| formula | method | remark | result |
|---|---|---|---|
| a-SiBAlOxNy (Si:B:Al = 57:31:12, O:N = 85:15) | r2SCAN+rVV10 | a learned potential made the glass | mean Born charge (Al) 2.69 e; mean Born charge (B) 2.11 e; mean Born charge (N) -1.89 e; mean Born charge (O) -1.66 e; mean Born charge (Si) 3.23 e |
| a-Si₀.₇P₀.₃O₂.₁₅ | r2SCAN+rVV10 | a learned potential made the glass | mean Born charge (O) -1.56 e; mean Born charge (P) 3.42 e; mean Born charge (Si) 3.35 e |
| amorphous Si38Ca35B27 oxynitride with 19% N | r2SCAN+rVV10 | a learned potential made the glass | mean Born charge (B) 1.99 e; mean Born charge (Ca) 2.37 e; mean Born charge (N) -2.07 e; mean Born charge (O) -1.80 e; mean Born charge (Si) 3.12 e |
| a-La₀.₅₉Hf₀.₂₉Al₀.₁₂O₁.₆₄₅ | r2SCAN+rVV10 | a learned potential made the glass | mean Born charge (Al) 2.75 e; mean Born charge (Hf) 4.73 e; mean Born charge (La) 4.12 e; mean Born charge (O) -2.50 e |
| an amorphous solid of 77.6% SiO2, 22.4% Na2O by moles | r2SCAN+rVV10 | a learned potential made the glass | mean Born charge (Na) 1.06 e; mean Born charge (O) -1.60 e; mean Born charge (Si) 3.04 e |
| a-Hf₀.₈₅Ta₀.₀₉Si₀.₀₆O₂.₀₄₅ | r2SCAN+rVV10 | a learned potential made the glass | mean Born charge (Hf) 5.04 e; mean Born charge (O) -2.47 e; mean Born charge (Si) 3.56 e; mean Born charge (Ta) 6.06 e |
| a-Ge₀.₁₂Si₀.₂₁Te₀.₃₈Se₀.₂₉ | r2SCAN+rVV10 | a learned potential made the glass | mean Born charge (Ge) 1.88 e; mean Born charge (Se) -1.44 e; mean Born charge (Si) 2.17 e; mean Born charge (Te) -0.72 e |
| a-La₀.₉Zr₀.₁O₁.₅₅ | r2SCAN+rVV10 | a learned potential made the glass | mean Born charge (La) 4.05 e; mean Born charge (O) -2.67 e; mean Born charge (Zr) 4.97 e |
| amorphous Si70Y16B14 oxide | r2SCAN+rVV10 | a learned potential made the glass | mean Born charge (B) 2.19 e; mean Born charge (O) -1.69 e; mean Born charge (Si) 3.24 e; mean Born charge (Y) 3.49 e |
| amorphous Ta70Zr30 oxide | r2SCAN+rVV10 | a learned potential made the glass | mean Born charge (O) -2.53 e; mean Born charge (Ta) 6.20 e; mean Born charge (Zr) 5.36 e |
| a-Hf₀.₅₄Si₀.₂₄La₀.₁₁Ti₀.₁₁O₁.₉₄₅ | r2SCAN+rVV10 | a learned potential made the glass | mean Born charge (Hf) 4.83 e; mean Born charge (La) 4.23 e; mean Born charge (O) -2.27 e; mean Born charge (Si) 3.56 e; mean Born charge (Ti) 4.43 e |
| a-Ta₀.₅₂Ba₀.₁₉Ti₀.₁₇Zr₀.₁₂O₂.₀₇ | r2SCAN+rVV10 | a learned potential made the glass | mean Born charge (Ba) 2.91 e; mean Born charge (O) -2.41 e; mean Born charge (Ta) 5.79 e; mean Born charge (Ti) 4.70 e; mean Born charge (Zr) 5.25 e |
| a-Si₀.₆₅La₀.₁₈Ti₀.₁₁Zr₀.₀₆O₁.₉₁ | r2SCAN+rVV10 | a learned potential made the glass | mean Born charge (La) 3.96 e; mean Born charge (O) -1.89 e; mean Born charge (Si) 3.36 e; mean Born charge (Ti) 3.88 e; mean Born charge (Zr) 4.64 e |
| a-Sn₀.₆₈Al₀.₁₈In₀.₁₄O₁.₈₄ | r2SCAN+rVV10 | a learned potential made the glass | mean Born charge (Al) 2.99 e; mean Born charge (In) 3.39 e; mean Born charge (O) -2.06 e; mean Born charge (Sn) 4.07 e |
| a-Al₀.₅₈Si₀.₂₂Sr₀.₂O₁.₅₁ | r2SCAN+rVV10 | a learned potential made the glass | mean Born charge (Al) 2.59 e; mean Born charge (O) -1.76 e; mean Born charge (Si) 3.04 e; mean Born charge (Sr) 2.44 e |
| a-Ti₀.₄₉Ta₀.₃₁Al₀.₂O₂.₀₅₅ | r2SCAN+rVV10 | a learned potential made the glass | mean Born charge (Al) 3.34 e; mean Born charge (O) -2.41 e; mean Born charge (Ta) 6.07 e; mean Born charge (Ti) 4.92 e |
| a-N-H-Si-C (26 at.% H, 23 at.% Si and 20 at.% C, balance N, 2.621 g/cm3) | r2SCAN+rVV10 | a learned potential made the glass | mean Born charge (C) -0.20 e; mean Born charge (H) 0.11 e; mean Born charge (N) -2.37 e; mean Born charge (Si) 3.23 e |
| a-Pb₀.₅Ba₀.₃₅Bi₀.₁₅O₁.₀₇₅ | r2SCAN+rVV10 | a learned potential made the glass | mean Born charge (Ba) 2.75 e; mean Born charge (Bi) 2.97 e; mean Born charge (O) -2.44 e; mean Born charge (Pb) 2.41 e |
| amorphous Zn50Sn38Ga12 oxide | r2SCAN+rVV10 | a learned potential made the glass | mean Born charge (Ga) 3.01 e; mean Born charge (O) -2.06 e; mean Born charge (Sn) 3.98 e; mean Born charge (Zn) 2.19 e |
| amorphous Ge28Se39S33 | r2SCAN+rVV10 | a learned potential made the glass | mean Born charge (Ge) 2.41 e; mean Born charge (S) -1.21 e; mean Born charge (Se) -0.71 e |
| a-Al₀.₃₂Ge₀.₀₇Te₀.₆₁O₁.₈₄ | r2SCAN+rVV10 | a learned potential made the glass | mean Born charge (Al) 3.03 e; mean Born charge (Ge) 3.64 e; mean Born charge (O) -1.97 e; mean Born charge (Te) 3.95 e |
| a-Hf₀.₇₆Ge₀.₂₄O₂ | r2SCAN+rVV10 | a learned potential made the glass | mean Born charge (Ge) 3.64 e; mean Born charge (Hf) 4.89 e; mean Born charge (O) -2.30 e |
| a-Ge₀.₂As₀.₂₆Se₀.₅₄ | r2SCAN+rVV10 | a learned potential made the glass | mean Born charge (As) 0.87 e; mean Born charge (Ge) 2.26 e; mean Born charge (Se) -1.26 e |
| a-Al₀.₆₅Si₀.₁₆Hf₀.₁Zr₀.₀₉O₁.₆₇₅ | r2SCAN+rVV10 | a learned potential made the glass | mean Born charge (Al) 2.85 e; mean Born charge (Hf) 4.54 e; mean Born charge (O) -1.94 e; mean Born charge (Si) 3.33 e; mean Born charge (Zr) 4.49 e |
| a-SiOxNy (O:N = 80:20) | r2SCAN+rVV10 | a learned potential made the glass | mean Born charge (N) -2.00 e; mean Born charge (O) -1.69 e; mean Born charge (Si) 3.19 e |
| a-Sn₀.₇₉W₀.₁₃Ga₀.₀₈O₂.₀₉ | r2SCAN+rVV10 | a learned potential made the glass | mean Born charge (Ga) 3.21 e; mean Born charge (O) -2.04 e; mean Born charge (Sn) 4.17 e; mean Born charge (W) 5.53 e |
| a-In₀.₃₈Al₀.₂₃Si₀.₂Sn₀.₁₉O₁.₆₉₅ | r2SCAN+rVV10 | a learned potential made the glass | mean Born charge (Al) 2.87 e; mean Born charge (In) 3.27 e; mean Born charge (O) -1.95 e; mean Born charge (Si) 3.27 e; mean Born charge (Sn) 3.91 e |
| a-Bi₀.₅₈Hf₀.₂₄Ta₀.₁₈O₁.₈ | r2SCAN+rVV10 | a learned potential made the glass | mean Born charge (Bi) 4.16 e; mean Born charge (Hf) 5.07 e; mean Born charge (O) -2.61 e; mean Born charge (Ta) 6.00 e |
| a-Pb₀.₂₆Al₀.₁₇Bi₀.₁₂Te₀.₄₅O₁.₅₉₅ | r2SCAN+rVV10 | a learned potential made the glass | mean Born charge (Al) 2.96 e; mean Born charge (Bi) 4.06 e; mean Born charge (O) -2.17 e; mean Born charge (Pb) 3.06 e; mean Born charge (Te) 3.71 e |
| amorphous Al45Ti30Hf25 oxide | r2SCAN+rVV10 | a learned potential made the glass | mean Born charge (Al) 3.04 e; mean Born charge (Hf) 4.93 e; mean Born charge (O) -2.24 e; mean Born charge (Ti) 4.54 e |
| a-SiCaOxNy (Si:Ca = 72:28, O:N = 68:32) | r2SCAN+rVV10 | a learned potential made the glass | mean Born charge (Ca) 2.38 e; mean Born charge (N) -2.16 e; mean Born charge (O) -1.86 e; mean Born charge (Si) 3.10 e |
| a-In₀.₄₆Ga₀.₃₇Sn₀.₁₇O₁.₅₈ | r2SCAN+rVV10 | a learned potential made the glass | mean Born charge (Ga) 2.97 e; mean Born charge (In) 3.28 e; mean Born charge (O) -2.08 e; mean Born charge (Sn) 4.00 e |